Computed values

According to r2SCAN+rVV10, the reaction O-SnMe3* + H2O → O-SnMe2(OH)* + CH4 (co-reactant's ligand exchange; following O-H* + SnMe4 → O-SnMe3* + CH4; the grafted Sn is bonded to one O of the surface) on hydroxylated wurtzite ZnO(0001), with 5.6 bridging OH per nm² (1.08 nm² cell) (remark: the polar slab has an unscreened field; the saddle covers only a later part of the step) has a Bader charge on the reacting Sn atom in the transition state of 2.01 e and a Bader charge on the reacting C atom in the transition state of -0.42 e.
At the r2SCAN+rVV10 level, the reaction O-SnMe(NMe2)2* + O3 → O-Sn(NMe2)2(OOOMe)* (oxidant's insertion; following O-H* + SnMe(NMe2)3 → O-SnMe(NMe2)2* + HNMe2; the grafted Sn is bonded to one O of the surface) on low-cristobalite SiO2(101) with 4.9 single silanol groups per square nanometre (1.63 nm² cell) (remark: a structure isn't fully relaxed; its electronic state is in doubt) shows a Bader charge on the reacting Sn atom in the transition state of 2.30 e and a Bader charge on the reacting C atom in the transition state of -0.24 e.
At the r2SCAN+rVV10 level, the ligand transfer O* + TiF4 → O-TiF3* + F*, which hands F to a top Sn atom (originally bonded to 5 O) on (110)-oriented rutile SnO2 with a bare surface (1.29 nm² cell) (remark: sensitive to the slab's thickness; the saddle may be that of another motion) shows a Bader charge on the reacting Sn atom in the transition state of 2.65 e, a Bader charge on the reacting O atom in the transition state of -1.24 e, a Bader charge on the reacting Ti atom in the transition state of 2.40 e and a Bader charge on the reacting F atom in the transition state of -0.74 e.